Calculations on the ligand transfer F* + Si(CH3)4 → CH3* + SiF(CH3)3, which hands CH3 to a top Sn atom (originally bonded to 6 F) on SnF4 (001) (1.65 nm² cell) with r2SCAN+rVV10 yield a new carbon–tin bond length in the product of 2.10 Å.